Within MS-B86bl, Ga4AlN2As3 [R3m] (at 5 GPa) is found to have a DOS near E<sub>F</sub> (about ±0.2 eV) of 0.061 states/eV per atom. Y2Pt3PdAl2 [P3m1] (-1% uniaxial strain along [0001]) was studied in PBEsol, where its DOS near E<sub>F</sub> (about ±0.2 eV) equals 0.527 states/eV per atom, its strain energy E<sub>s</sub> equals 0.760 meV/atom and its longitudinal stress in uniaxial tension (+) or compression (−) equals -1.396 GPa.